DFT results

When a surface Cu atom (bonded to O; 1.2 Å below the surface's top heavy atom; one of 4 alike) of bare Cu2O(111) is calculated with HSE06 ΔSCF on r²SCAN+rVV10 geometries (remark: its lab check passed, but had no case like this; another termination may be more stable; the surface is metastable, as it has a lower form; less sure for a transition metal in a compound), the E$_{B}$(Cu 2p3/2) − E$_{B}$(substrate Cu 2p3/2) is 0.29 eV.